Calculated properties

compound & symmetry & functional & result \\
\hline
YCu₂InO₄ & P3̄m1 & DFT-r2SCAN & root mean square atomic displacement (O, ∥ c, 298 K) 0.075 Å; square root of the mean-square displacement (MSD) of O along an axis normal to c at 298 K 0.088 Å \\
scheelite-type NaTcO₄ & - & DFT-r2SCAN & root mean square atomic displacement (Na, ∥ c, 298 K) 0.148 Å; square root of the mean-square displacement (MSD) of Na along an axis normal to c at 298 K 0.153 Å; root mean square atomic displacement (Tc, ∥ c, 298 K) 0.117 Å; square root of the mean-square displacement (MSD) of Tc along an axis normal to c at 298 K 0.106 Å; root mean square atomic displacement (O, ∥ c, 298 K) 0.141 Å; square root of the mean-square displacement (MSD) of O along an axis normal to c at 298 K 0.132 Å \\
Tm₂OS₂ & P2₁/c & DFT-r2SCAN & RMS atomic displacement (S, a axis, 298 K) 0.082 Å; root-mean-square displacement of sulfur atoms along b at 298 K 0.079 Å; root mean square atomic displacement (S, ∥ c, 298 K) 0.083 Å \\
Sr3SF3 & R-3 & DFT-r2SCAN & root mean square atomic displacement (Sr, ∥ c, 298 K) 0.092 Å; square root of the mean-square displacement (MSD) of Sr along an axis normal to c at 298 K 0.094 Å; root mean square atomic displacement (S, ∥ c, 298 K) 0.091 Å; square root of the mean-square displacement (MSD) of S along an axis normal to c at 298 K 0.094 Å; root mean square atomic displacement (F, ∥ c, 298 K) 0.105 Å; square root of the mean-square displacement (MSD) of F along an axis normal to c at 298 K 0.115 Å \\
BaMgMnS3 & Cmcm & DFT-r2SCAN & RMS atomic displacement (Ba, a axis, 298 K) 0.092 Å; root-mean-square displacement of barium atoms along b at 298 K 0.098 Å; root mean square atomic displacement (Ba, ∥ c, 298 K) 0.145 Å; RMS atomic displacement (Mg, a axis, 298 K) 0.116 Å; root-mean-square displacement of magnesium atoms along b at 298 K 0.135 Å; root mean square atomic displacement (Mg, ∥ c, 298 K) 0.097 Å \\
SrBiCuOSe₂ & P2₁/m & DFT-r2SCAN & RMS atomic displacement (Se, a axis, 298 K) 0.101 Å; root-mean-square displacement of selenium atoms along b at 298 K 0.097 Å; root mean square atomic displacement (Se, ∥ c, 298 K) 0.112 Å \\
Na2Zn(SeO4)2·2H2O & P-1 & DFT-r2SCAN & RMS atomic displacement (O, a axis, 298 K) 0.119 Å; root-mean-square displacement of oxygen atoms along b at 298 K 0.121 Å; root mean square atomic displacement (O, ∥ c, 298 K) 0.118 Å \\
RbBi3S5 & Pnma & r2SCAN+rVV10 & RMS atomic displacement (Rb, a axis, 298 K) 0.142 Å; root-mean-square displacement of rubidium atoms along b at 298 K 0.158 Å; root mean square atomic displacement (Rb, ∥ c, 298 K) 0.237 Å; RMS atomic displacement (Bi, a axis, 298 K) 0.128 Å; root-mean-square displacement of bismuth atoms along b at 298 K 0.110 Å; root mean square atomic displacement (Bi, ∥ c, 298 K) 0.122 Å \\